Formula & Symmetry & Functional & Unscreened plasma energy of free electrons [eV] & Least unscreened plasma energy over polarisations [eV] & Lowest plasmon [eV] & Plasmonic quality −ε1/ε2 at 633 nm & Sunlight absorbed by an opaque piece [%] & Daylight through a 10 nm film [%] \\
\hline
GaLa$_{5}$Pd$_{2}$ & #140 & r²SCAN & 1.78 & 1.65 & 11.15 & 0.45 & 36 & 27 \\
La$_{2}$RuZn$_{2}$ & #12 & r²SCAN & 2.75 & 2.20 & 12.11 & 0.18 & 40 & 22 \\